In8Al2P8BiSb in Pm / DFT (PBEsol) / volume 26.4 Å³/atom
Fe3Ni in P6_3/mmc, under 8 GPa / DFT (PBEsol) / volume 9.8 Å³/atom
Ti3Ru2Cu in P4/mmm / PET-MAD-S 1.6 (machine-learned potential) (remark: without LO-TO splitting) / highest zone-center phonon 280 cm-1
SrCu2O3 in Cmmm, under uniaxial strain of -1.5% in the [001] direction / r2SCAN meta-GGA / longest distance from Cu to its first shell of neighbours 1.968 Å / mean transverse strain 0.133 %
CrFe2Ni9 in P4/mmm / HSE06 hybrid DFT / volume 11.3 Å³/atom
BaSr2Ti3O9 in P4/mmm, -0.5% (100) biaxial strain / r2SCAN meta-GGA / lattice constant c 11.77 Å / density 5.460 g/cm³ / mean distance to the nearest neighbour 2.117 Å / shortest distance from Sr to its first shell of neighbours 2.737 Å / longest distance from Sr to its first shell of neighbours 2.785 Å / strain normal to the (100) plane 0.332 %
TaMoO5 in Pmma / PBEsol+DMFT / largest lasting moment of a d shell in the paramagnet 0.286 μB / largest instantaneous moment of a d shell 1.619 μB / mass enhancement of the quasiparticles 1.256
lanthanum orthoantimonate (LaSbO4) in I4_1/a / HSE06+BSE / refractive index at 589 nm with excitons 2.087
TaPd in P4/nmm, under uniaxial strain of +2% in the [100] direction / EAM (force field) / volume 17.2 Å³/atom
ScBN2 in P3m1 / DFT (PBEsol) / computed smallest direct gap 1.927 eV
HfNbN in P4/nmm / rSCAN / volume 13.9 Å³/atom
C6H16ClIN2Zn in C2/c / HSE06+D3(BJ) / computed smallest direct gap 5.950 eV
Zn2CdS3 in Cmc2_1 / DFT (PBEsol) / formation energy -0.75 eV/atom
Pd6In2SnSb in P-6m2 / r2SCAN meta-GGA / density of states within about 0.2 eV of the Fermi level 0.457 states/eV per atom
VPd2Au in P4/mmm / SevenNet-0 (machine-learned potential) / elastic constant C44 68.45 GPa / Poisson's ratio (Hill average) 0.373 / longitudinal speed of sound in a polycrystal 4.420 km/s / transverse speed of sound in a polycrystal 1.988 km/s / elastic Debye temperature 268.4 K
ZrTeSe4 in C2/m, -1.5% (100) biaxial strain / v2-sregTM / hole mass (harmonic mean over directions) 0.222 m_e